First-principles data

Formula; System; Theory; Remark; Result
V on Ta's site in amorphous Ta4N5; mean over sites; r²SCAN; "not checked against measurements; a learned potential made the glass; sites were chosen for an easy hop of the host's atom"; barrier to hop into a neighbouring Ta vacancy 0.58 eV
Mg_Ta substitutional defect in amorphous Ta2N; averaged over sites; r²SCAN; "not checked against measurements; a learned potential made the glass; only 2 sites gave a value; sites were chosen for an easy hop of the host's atom"; "barrier to hop into a neighbouring Ta vacancy 0.49 eV; activation energy of the vacancy hop relative to Ta's own (barrier difference less binding) -0.53 eV"
Ir_Ta substitutional defect in amorphous Ru50Ta50; averaged over sites; r²SCAN; "not checked against measurements; a learned potential made the glass; only 2 sites gave a value; sites were chosen for an easy hop of the host's atom"; barrier to hop into a neighbouring Ta vacancy 1.71 eV
Sb_Ta substitutional defect in amorphous Ta2N; averaged over sites; PBEsol on r2SCAN geometries; "not checked against measurements; a learned potential made the glass; only 1 site gave a value; sites were chosen for an easy hop of the host's atom"; barrier to hop into a neighbouring Ta vacancy 1.63 eV
Mo_Ta substitutional defect in amorphous Ta50C25N25; averaged over sites; PBEsol on r2SCAN geometries; "not checked against measurements; a learned potential made the glass; the electronic state varies in some hops; sites were chosen for an easy hop of the host's atom"; "barrier to hop into a neighbouring Ta vacancy 1.31 eV; activation energy of the vacancy hop relative to Ta's own (barrier difference less binding) 0.17 eV"
Li_Ta substitutional defect in amorphous Ta2N; averaged over sites; r²SCAN; "not checked against measurements; a learned potential made the glass; only 2 sites gave a value; sites were chosen for an easy hop of the host's atom"; "barrier to hop into a neighbouring Ta vacancy 0.37 eV; activation energy of the vacancy hop relative to Ta's own (barrier difference less binding) -0.61 eV"
Cu_Ta substitutional defect in amorphous TaC; averaged over sites; r²SCAN; "not checked against measurements; a learned potential made the glass; only 1 site gave a value; sites were chosen for an easy hop of the host's atom"; barrier to hop into a neighbouring Ta vacancy 1.05 eV
Y_Ta substitutional defect in amorphous TaN; averaged over sites; PBEsol on r2SCAN geometries; "not checked against measurements; a learned potential made the glass; other atoms move most in some hops; some hops don't start from their lowest state; sites were chosen for an easy hop of the host's atom"; "barrier to hop into a neighbouring Ta vacancy 0.26 eV; activation energy of the vacancy hop relative to Ta's own (barrier difference less binding) -2.29 eV"
In_Ta substitutional defect in amorphous TaN; averaged over sites; RPBE on r2SCAN geometries; "not checked against measurements; a learned potential made the glass; other atoms move most in some hops; only 1 site gave a value; sites were chosen for an easy hop of the host's atom"; barrier to hop into a neighbouring Ta vacancy 0.91 eV
In_Ta substitutional defect in amorphous Ta4N5; averaged over sites; RPBE on r2SCAN geometries; "not checked against measurements; a learned potential made the glass; only 1 site gave a value; sites were chosen for an easy hop of the host's atom"; "barrier to hop into a neighbouring Ta vacancy 0.74 eV; activation energy of the vacancy hop relative to Ta's own (barrier difference less binding) -0.18 eV"
Zn_Ta substitutional defect in amorphous Ta4N5; averaged over sites; RPBE on r2SCAN geometries; "not checked against measurements; a learned potential made the glass; only 1 site gave a value; sites were chosen for an easy hop of the host's atom"; "barrier to hop into a neighbouring Ta vacancy 0.37 eV; activation energy of the vacancy hop relative to Ta's own (barrier difference less binding) -0.48 eV"
Na on Ta's site in amorphous Ru37Ta37N26; mean over sites; RPBE on r2SCAN geometries; "not checked against measurements; a learned potential made the glass; some hops end in hardly any well; only 2 sites gave a value; sites were chosen for an easy hop of the host's atom"; "barrier to hop into a neighbouring Ta vacancy 0.35 eV; activation energy of the vacancy hop relative to Ta's own (barrier difference less binding) -0.76 eV"